First-principles data

scandium sesquiselenide (Fddd, No. 70), (001) surface plane; r²SCAN; surface formation energy 0.48 J/m²
Ba6Mg19Al5 (F-43m); r²SCAN; maximum atomic magnetic moment μ_max 0.75 Bohr magnetons; spontaneous magnetization 0.05 T; absolute value of the spin polarization at E_F 13 %
Be12GeSi8B3C9N3 (P31m), (0001) surface; r²SCAN; surface formation energy 1.45 J/m²
LiPr4CuO8 (Cmmm); r²SCAN; D_calc 6.46 g/cm3; signed distance to the hull of all other phases (positive above) -9 meV per atom
Cu2(HCO3)(NO3)3 (P-1, No. 2); r²SCAN+U+rVV10; formation energy -0.67 eV per atom
Cd10 Gd1 Na1 O8 S4 (P1, No. 1); HSEsol; theoretical band gap E_g 1.41 eV
HfPtSn (F-43m), neutral Sn vacancy, Sn-rich; r²SCAN; E_form 4.78 eV
beryllium gallium nitride BeGa2N2 (P3m1, No. 156); r²SCAN; formation energy -0.49 eV per atom
Ag-Au-Zn compound Ag3Au6Zn (P21/m, No. 11), (311) surface plane; r²SCAN; surface formation energy 0.90 J/m²
hafnium zirconate (P-4m2, No. 115); HSE; formation energy -3.58 eV per atom
Bi2 F4 S1 (Cm, No. 8); r²SCAN+D4; theoretical band gap E_g 2.88 eV
barium cobalt gallium germanide BaCoGaGe2 (I4mm, No. 107); r²SCAN; shear modulus 28 GPa; tensile modulus 73 GPa
tetragonal silicon(IV) sulfide; r²SCAN; shear modulus 22 GPa; tensile modulus 53 GPa
titanium phosphide Ti8P9 (P-3m1, No. 164), (0001) surface plane; r²SCAN; surface formation energy 0.84 J/m²
Fe-Pd compound Fe3Pd (Fm-3m, No. 225); r²SCAN; formation energy 0.02 eV per atom
Ba-Au compound Ba3Au2 (R-3, No. 148); r²SCAN; volume per atom 38.1 Å3/atom
Mn12Ge11O33(CO3) (P1); HSE (remark: the magnetic order is undecided); maximum atomic magnetic moment μ_max 4.25 Bohr magnetons; spontaneous magnetization 0.00 T; energy of the lowest non-ferromagnetic order relative to the ferromagnetic state -20.6 meV per magnetic atom
titanium technetium silicide Ti4Tc4Si7 (I4/mmm, No. 139), (211) surface plane; r²SCAN; workfunction 4.55 eV
La2Ru (I4/mmm), (107) surface; r²SCAN+rVV10; surface formation energy 0.81 J/m²
C3 In2 N6 (P63/mcm, No. 193); r²SCAN+rVV10; D_calc 3.88 g/cm3; energy of cohesion 5.20 eV per atom
rubidium silver chloride Rb4Ag3Cl10 (I4/mmm, No. 139); r²SCAN+rVV10; shear modulus 12 GPa; tensile modulus 32 GPa
La2 Mg1 O6 Si1 (R-3, No. 148); r²SCAN+U; D_calc 6.40 g/cm3; signed distance to the hull of all other phases (positive above) 38 meV per atom
Mo1 O14 Sn2 Ti2 W1 (P-1, No. 2); r²SCAN+rVV10; net spin moment 0.00 μB/atom
scandium aluminum nitride Sc3AlN4 (R-3m, No. 166), (01-18) surface plane, slab: large; the study of adsorption in HSE06 (starting from r²SCAN's structures) (remark: at this coverage); DFT-HSE06 adsorption energy of atomic hydrogen 0.08 eV